AuGe$_2$Y$_2$ in C2/m, No. 12 by r2SCAN meta-GGA => states at Fermi level with spin-orbit coupling 0.49 per eV per atom
As$_4$Hf$_3$Ni$_7$ in C2/m, No. 12 by r2SCAN meta-GGA => states at Fermi level with spin-orbit coupling 0.44 per eV per atom
TaWZr in Imma, No. 74 by r2SCAN meta-GGA => states at Fermi level with spin-orbit coupling 1.04 per eV per atom, cohesive energy with spin-orbit coupling 6.96 eV/atom
Ga$_2$Pd$_2$PtRh in Pmc2$_1$, No. 26 by r2SCAN meta-GGA => states at Fermi level with spin-orbit coupling 0.38 per eV per atom
Ba3Th2PuN6 in C2/m by r2SCAN meta-GGA => states at Fermi level with spin-orbit coupling 0.04 per eV per atom
Se$_6$Ta$_2$W in C2/m, No. 12 by r2SCAN+rVV10 => states at Fermi level with spin-orbit coupling 0.28 per eV per atom
Bi$_3$CaSr in Pnna, No. 52 by r2SCAN+rVV10 => states at Fermi level with spin-orbit coupling 0.28 per eV per atom
ScHf3Ge4 in Pm by r2SCAN meta-GGA => states at Fermi level with spin-orbit coupling 0.44 per eV per atom
MgNbO$_6$Te in P$\bar{3}$1c, No. 163 by r2SCAN meta-GGA => states at Fermi level with spin-orbit coupling 0.09 per eV per atom
Ta4Mn3Ru in Pmmm by r2SCAN meta-GGA => states at Fermi level with spin-orbit coupling 0.26 per eV per atom, cohesive energy with spin-orbit coupling 5.94 eV/atom
SmTl$_3$ in Pm$\bar{3}$m, No. 221 by r2SCAN meta-GGA => states at Fermi level with spin-orbit coupling 0.57 per eV per atom
C$_2$Hf$_4$STe in P$\bar{6}$m2, No. 187 by r2SCAN meta-GGA => states at Fermi level with spin-orbit coupling 0.17 per eV per atom
Ba$_3$Bi$_4$ in Cmcm, No. 63 by r2SCAN+rVV10 => states at Fermi level with spin-orbit coupling 0.28 per eV per atom
Sc5Cu2Bi in I4/mcm by r2SCAN meta-GGA => states at Fermi level with spin-orbit coupling 1.04 per eV per atom
CeAu2Cl6 in C2/c by r2SCAN+rVV10 => states at Fermi level with spin-orbit coupling 0.78 per eV per atom
ScNbSn in P4/nmm by r2SCAN meta-GGA => states at Fermi level with spin-orbit coupling 0.61 per eV per atom